Simulation summary

* TiCo6Si6 in #191: HSE03 calculated electronic band gap 0.00 eV
* YZn3, (001) film, about 10 Å thick, with Hg for the outermost Zn: PBEsol calculated electronic band gap 0.00 eV
* RbGaPH in P3m1, (11-20) surface, 3.9 Å film: HSE06 calculated electronic band gap 2.71 eV
* Ca5MgS6 in #12: r2SCAN calculated electronic band gap 2.93 eV
* BaSr2Mg2In2 in R-3m, (11-20) surface, 13.0 Å film: PBEsol calculated electronic band gap 0.00 eV
* Ca2NbN3(100) surface in #15, film thickness 9.2 Å: HSE06 calculated electronic band gap 2.56 eV
* ordered ZnSe0.5Te0.5 in #156: r2SCAN calculated electronic band gap 1.00 eV; vs observed: ZnSe0.5Te0.5 (alloy, F-43m): band gap = 2.12 eV
* Ni5Co5Cu in #8: r2SCAN calculated electronic band gap 0.00 eV
* LaAuAs(11-20) surface in #156, film thickness 6.6 Å: HISS calculated electronic band gap 0.00 eV
* MoAl in #227: HSE06 calculated electronic band gap 0.00 eV
* CdZn2Te3 in Cmc21, (100) surface, 6.6 Å film: LDA calculated electronic band gap 2.08 eV
* RbScO2(110) surface in #122, film thickness 10.5 Å: PBEsol calculated electronic band gap 2.82 eV